Calculated properties

With DFT (LDA), we obtain for rutile TiO2 with 1 Sc for Ti and 1 P for Ti in 16 formula units (lowest arrangement found, stress-free, space group Fmmm, the ideal rutile cell's axes a ≤ b, single domain at 0 K and fixed strain) (remark: the same calculation in r2SCAN+rVV10 missed its lab check; a very soft mode makes the permittivity uncertain along one axis; functionals disagree on whether it's polar; undoped rutile TiO2 comes out much too soft) a ⟨ε_s⟩ of 291, a static dielectric tensor component ε_aa of 232, a b-axis static dielectric constant of 232 and a zero-frequency relative permittivity for E ∥ c of 410.
With DFT-r2SCAN, we obtain for an O atom (bonded to 1 In and 3 Zn at 1.96 to 2.16 Å) in amorphous In-Zn oxide (In:Zn = 1:3) (defect-free, quenched sample 6) (remark: such values missed their lab check; a learned potential made the glass) a ¹⁷O C_Q of 2.86 MHz and an asymmetry parameter of the nuclear quadrupole interaction of 0.45.
With DFT-r2SCAN, we obtain for ZrO2 (zirconia) in Pca21 (polar orthorhombic structure, axes b < c < a, in tension along [100], other stresses relaxed) a lateral strain in the [010] direction at 5.6% elongation of -1.0 %, a lateral strain in the [010] direction at 6.2% elongation of -0.7 % and a lateral strain in the [010] direction at 7.5% elongation of -1.2 %.
With RPBE//r2SCAN+rVV10, we obtain for the ligand transfer F* + HI → I* + HF, which hands I to a top Sc atom (originally bonded to 5 F) on ScF3(100) at its fivefold site (1.62 nm² cell) (remark: r2SCAN+rVV10 missed its lab check on barriers; a barrierless path may exist; a higher saddle may lie on the way; the saddle covers only a later part of the step; the saddle covers only part of the step; the saddle may be that of another motion) an E_TS − E_products(ads) of -0.01 eV.
With PBEsol on r2SCAN geometries, we obtain for substitutional Pd on the Ta site in amorphous Ru37Ta37N26 (mean over sites) (remark: not checked against measurements; a learned potential made the glass; some hops differ from the host atom's; only 1 site gave a value; sites were chosen for an easy hop of the host's atom) a vacancy binding energy, E_b, with a neighbouring Ta vacancy (positive if attractive) of -0.43 eV and a vacancy-hop activation energy relative to Ta self-diffusion (migration barrier difference minus binding energy) of -0.18 eV.
Calculations on Ge/Rh(110) (single adatom) with RPBE (remark: not checked against measurements) yield an adsorption energy relative to the free atom (negative = bound) of -5.140 eV.
Calculations on potassium- and Ta-codoped perovskite BaTiO3 (2 K for Ba, 2 Ta for Ti, 8 f.u.) (one quasi-random cell, stress-free, space group Cm, pseudocubic axes a ≤ b ≤ c) with r2SCAN+rVV10 (remark: not checked against measurements) yield a unit-cell edge length a of 3.998 Å, a length of lattice vector b of 3.998 Å, a lattice constant c of 4.027 Å, a volume per f.u. of 64.36 Å3, an avg. ∠M–X–M (X = anion linking MX₆ octahedra) of 173.4 deg and a greatest deviation of any interaxial angle from 90° of 0.1 deg.
Calculations on the reaction Ru(PhEt)(chd)* → Ru(cyclo[C(CH2CH2)CHCHCHCHCH])(chd)* + H* on Ru(10-15) precovered with 5.9 CO per nm² (1.69 nm² cell, PhEt: ethylbenzene, chd: 1,3-cyclohexadiene) with optB88-vdW//rev-vdW-DF2 (remark: the same calculation in rev-vdW-DF2 missed its lab check on clean surfaces' barriers) yield an E_TS relative to the gas-phase reactant of -3.31 eV and a coverage-induced shift of the transition-state energy from its clean-surface value, both relative to the gas phase of 1.47 eV.
With ωB97X-D3(BJ), we obtain for the reactant complex of the gas-phase ligand exchange Al(CH3)F2 + Al(CH3)3 → Al(CH3)2F + Al(CH3)2F (singlet) an Al–F distance (bond formed in the reaction) of 3.52 Å and an Al-F MBO (bond formed on reaction) of 0.00.
With LAK ΔSCF on r2SCAN geometries, we obtain for an O atom (neighbours Zn at 1.93 Å (which has 4 O), Zn at 1.96 Å (4 O), In at 2.03 Å (5 O); 3.91 Å from the defect) at an O vacancy holding one H (charge +1; as H on metal; the missing O was bonded to 1 In and 2 Zn; nearest metals Zn at 1.9 Å, Zn at 1.9 Å, In at 2.8 Å, Ga at 3.2 Å and Ga at 3.4 Å) in amorphous In-Ga-Zn oxide (In:Ga:Zn = 1:1:2) (remark: not checked against measurements; a learned potential made the glass; without the cell's charged background, about 0.2 eV higher per unit of positive charge) an O 1s core-level shift (CLS) from the mean O binding energy in the pristine film of -0.20 eV.
With rev-vdW-DF2, we obtain for the reaction AlH(N(CH3)3)* → Al(N(CH3)3)* + H* on Al/Cu-terminated η2-CuAl(001) (axes b < c < a) (remark: this method missed its lab check) a barrier height from the adsorbed reactant to the transition state of 0.65 eV.
With PBEsol ΔSCF on r2SCAN+rVV10 geometries, we obtain for a Cl atom (in Cl3MoO; bonded to Mo, and to Pt of the surface; one of 2 alike) of the adsorbed product of the step MoOCl4 → MoOCl3* + Cl* on clean Pt(111) (coverage 0.94 per nm²) (remark: its lab check passed, but had no case like this; the program warned about the relaxation's electronic state; the product may have lower forms) a BE(Cl 2p3/2) relative to the Fermi edge with single-line experimental calibration of 198.20 eV.
With LAK on r2SCAN geometries, we obtain for a Ga atom (bonded to 4 O; to 5 O without the defect; 2.36 Å from the defect) at an O vacancy holding two H (charge +2; as one H on metal and a hydroxyl; the missing O was bonded to 3 In and 1 Ga; nearest metals In at 2.1 Å, In at 2.2 Å, Ga at 2.4 Å, In at 2.4 Å and Ga at 3.7 Å) in amorphous In-Ga-Zn oxide (In:Ga:Zn = 3:2:1) (remark: such values missed their lab check; a learned potential made the glass) a ⁷¹Ga quadrupolar coupling constant C_Q of 17.7 MHz.
Calculations on the surface reaction SiH3Cl_ad → SiH2Cl_ad + H_ad on Si-terminated Mo3Si(110) in the presence of 7.4 coadsorbed Br per nm² (1.35 nm² cell) with harmonic transition-state theory on RPBE//rev-vdW-DF2 (remark: the layer rearranges into a higher form than its reference, and a lower one may exist) yield a common logarithm of the rate constant of the back reaction in s⁻¹ per site, at 300 °C and unit coverages of 8.5 and a log10 of the reactive sticking probability at 300 °C, assuming no blocking by the layer of -20.8.
With DFT-HSE06, we obtain for an O vacancy near the interface of orthorhombic HfO2(100) on amorphous Al2O3 (4.6 Å into the orthorhombic HfO2 from interface 2, at a site bonded to 3 Hf) (remark: one site in one model) a net magnetic moment (spin only) in charge state 0 of 0.00 μB and a shortest Hf···Hf separation across the vacancy, charge state 0 of 3.43 Å.
Calculations on gaseous GeMe2(OMe)2 (name: dimethoxydimethylgermane) with G0W0@ωB97X-D3(BJ)//ωB97X-D3(BJ) (remark: not checked against measurements) yield a negative of the energy of occupied level 13 relative to vacuum, counted from the highest, degenerate levels grouped of 21.9 eV, a negative of the energy of occupied level 14 relative to vacuum, counted from the highest, degenerate levels grouped of 22.5 eV, a negative of the energy of occupied level 15 relative to vacuum, counted from the highest, degenerate levels grouped of 23.2 eV, a negative of the energy of occupied level 16 relative to vacuum, counted from the highest, degenerate levels grouped of 29.9 eV and a negative of the energy of occupied level 17 relative to vacuum, counted from the highest, degenerate levels grouped of 30.6 eV.
With DFT-r2SCAN, we obtain for InGaZnO4:Ta (R3m) at a doping concentration of 4.9×10²⁰ cm⁻³ (4% of Ga replaced) (crystal with Ga and Zn in separate layers, periodic array of neutral dopants, at the undoped r2SCAN lattice, site symmetry 3m) (remark: not checked against measurements) an average Ta nearest-neighbor distance of 1.927 Å, a shortest bond length around Ta of 1.893 Å, a longest bond length around Ta of 1.988 Å, a Ta off-center displacement of 0.00 Å and an average first-nearest-neighbor (1NN) distance at the host site prior to substitution of 1.932 Å.
With TASK, we obtain for interstitial H near the interface of nitrided SiO2 on Si(110) (0.5 Å into the amorphous SiO2 from interface 1, bonded to 1 N at charge +1, bonded to 1 Si at charge -1) (remark: one site in one model; the H stays a proton, with its electrons on the stack's own atoms; the same calculation in HSE06 missed its lab check) an effective correlation energy U (negative for negative-U behavior), charge state 0 of -0.72 eV.
With transition-state theory on RPBE//r2SCAN+rVV10, we obtain for the ligand transfer F* + SiCl3(CH3) → Cl* + SiFCl2(CH3), which hands Cl to a top Zr atom (originally bonded to 6 F) on β-phase ZrF4(-111) (1.80 nm² cell) (remark: r2SCAN+rVV10 missed its lab check on barriers) a log10 of the rate in s⁻¹ at which a free site reacts over the barrier with the gas at 1 Torr, 150 °C of -16.3, a log10 of the rate in s⁻¹ at which a free site reacts over the barrier with the gas at 1 Torr, 250 °C of -13.2 and a log10 of the rate in s⁻¹ at which a free site reacts over the barrier with the gas at 1 Torr, 350 °C of -11.0.
With HSE06 on r2SCAN geometries, we obtain for an O atom (bonded to 3 Ga; 2.97 Å from the defect) at an O vacancy (charge +2; the missing O was bonded to 1 In, 2 Ga and 1 Zn; nearest metals Zn at 2.2 Å, Ga at 2.3 Å, Ga at 2.3 Å, In at 2.5 Å and Ga at 3.3 Å) in amorphous indium gallium zinc oxide with an atomic ratio of In:Ga:Zn = 2:3:1 (remark: such values missed their lab check; a learned potential made the glass; includes a lasting rearrangement of the glass) a ¹⁷O C_Q of 6.73 MHz.
With TASK on r2SCAN+rVV10 geometries, we obtain for an MFM capacitor at 0 V (ferroelectric: Pca21 Hf0.5Zr0.5O2 (111), both electrodes: Rh (111)) (6 cation planes thick, ordered alloy, fcc Rh strained to fit the film, abrupt single-domain model, polarization counted from cubic fluorite, with 1/2 O added and 1/2 H added for each outermost cation at its top interface, at the bottom electrode) (remark: the same calculation in r2SCAN+rVV10 missed its lab check; includes any change in the interface's bonding) a change in electron barrier height on polarisation reversal (pointing away from the electrode minus towards it) of -0.06 eV.
With PBEsol on r2SCAN geometries, we obtain for vacancy-assisted Re migration in Mo2C (dimolybdenum carbide) in Pbcn (on Mo's site, paired with a vacancy of Mo, axes a < c < b) (remark: the same calculation in r2SCAN missed its lab check) a diffusion activation energy at constant vacancy concentration of 2.67 eV.
With HSE06-D3(BJ)//r2SCAN+rVV10, we obtain for the etch step (*N)SiF3 + HF(g) + H2O(g) → *NH + H2O(g) + SiF4(g) (HF breaking the last Si-N back bond, with H2O as the proton's relay; once the site has reacted with 2 HF) on a-Si3N4 (4.3 F nm⁻², 4.3 NH nm⁻²) (at the Si that starts bonded to F at 1.57, F at 1.57, F at 1.58 and N at 1.68 Å, whose 1.68 Å bond breaks, 1.16 nm² cell) (remark: not checked against measurements; one patch of a glass that a learned potential made; one site of one small amorphous model; the reference surface relaxed to a lower form; the surface is metastable, as it has a lower form) a combined adsorption energy E_ads of both molecules in the pre-reaction complex (negative if favourable) of -1.05 eV.
Calculations on a hydroxyl's O at interstitial H (charge +1) in amorphous indium gallium oxide with an atomic In:Ga ratio of 2:1 with HSE06 ΔSCF on r2SCAN geometries (remark: a learned potential made the glass; without the cell's charged background, about 0.2 eV higher per unit of positive charge; some sites include a lasting rearrangement of the glass) yield an average O 1s BE shift for the 3 sites with 1 In and 1 Ga nearest neighbors (vs. the O mean in the defect-free film) of 1.42 eV and an average O 1s BE shift for the 7 sites with 1 In and 2 Ga nearest neighbors (vs. the O mean in the defect-free film) of 1.68 eV.
With r2SCAN+rVV10, we obtain for a surface N atom (bonded to 5 Ti, and to Zr of the adsorbate; 0.1 Å above the adsorbate-free surface's top heavy atom) beside the adsorbed product of the step Zr(NEtMe)4 → Zr(NEtMe)3* + NEtMe* on bare TiN (100) substrate (coverage 0.86 per nm²) (remark: the product may have lower forms) a min. N-Ti bond distance of 2.12 Å, a maximum N–Ti bond length of 2.22 Å and a surface–adsorbate N–Zr bond length of 2.12 Å.
Calculations on the gas-phase abstraction reaction of Cl atoms with SiH(CH3)3 to give Si(CH3)3 and HCl with transition-state theory with Eckart tunneling on r2SCAN-D4//ωB97X-D3(BJ) (remark: in ωB97M-V at 300 °C it's limited by collisions, so only an upper bound; overstated, as the saddle lies below the reactants) yield a log10(k_∞/cm³ molecule⁻¹ s⁻¹) at 100 °C of -9.3, a log10(k_∞/cm³ molecule⁻¹ s⁻¹) at 200 °C of -9.3, a log10(k_∞/cm³ molecule⁻¹ s⁻¹) at 300 °C of -9.3 and a log10(k_∞/cm³ molecule⁻¹ s⁻¹) at 400 °C of -9.2.
Calculations on the gas-phase reaction Ti(CH3O)2Cl2 + CH3OH → Ti(CH3O)3Cl + HCl with r2SCAN-D4//ωB97X-D3(BJ) (remark: the same calculation in ωB97M-V missed its lab check on activation energies; the saddle lies below the separated products) yield a H(TS) − H(separated reactants) at 298 K on the singlet (S = 0) surface of -3.2 kJ mol⁻¹.
With HSE06 (relaxed in HSE06), we obtain for an interstitially incorporated O2 molecule in amorphous gallium-zinc oxide (Ga:Zn molar ratio of 5:1) (remark: a learned potential made the glass; not checked against measurements; it may sooner change its charge at most sites; a lower hop is often missed; one hop doesn't show how mobile it is) a standard deviation σ over sites neighbouring voids of the smallest energy barrier for O2 to reach another site in one jump in the 0 charge state of 0.94 eV.
With r2SCAN with HSE06 band edges, we obtain for an Ag-for-Mg substitution in magnesium aluminate spinel (remark: this method missed its lab check on levels) a no-phonon line energy for electron trapping by the defect in charge state 0 of 4.27 eV, a Franck-Condon shift d_FC for capture of an electron by a center of charge 0 of 0.96 eV, an average vibrational quantum for electron capture by a centre of charge 0 of 87 meV, a lower limit on the Huang–Rhys factor for electron capture by a center of charge 0 of 11.0, a classical barrier for nonradiative electron capture in the 0 charge state of 2.86 eV and a PL FWHM (300 K, electron capture, initial charge 0) of 0.70 eV.
Calculations on interstitial H in amorphous In2O3 (in cells of 150 atoms) with DFT-HSE06 (remark: a learned potential made the glass; not checked against measurements; leaves out levels buried in the valence band; some of its traps are shallow in r2SCAN, and may ionise in a larger cell) yield a σ across sites of the filled Kohn–Sham defect level (charge -1), hydroxyl with a trapped electron pair of 0.28 eV.
Calculations on the gas-phase dissociative ionization e⁻ + LaCl2(NEt2) → LaCl2⁺ + NEt2 + 2 e⁻ with CCSD(T)//ωB97X-D3(BJ) (remark: not checked against measurements) yield a thermochemical threshold at 0 K of 9.78 eV.
With r2SCAN+rVV10//rev-vdW-DF2, we obtain for Al(C2H5)2* + RuF5* → Al(C2H5)2F* + RuF4* on RuAl(110) (Al/Ru termination) (remark: this method puts whole depositions too far uphill; the energy of spin polarization is rev-vdW-DF2's; the slab's lower magnetic state isn't used) a Δ_rE for separately adsorbed species of -1.57 eV.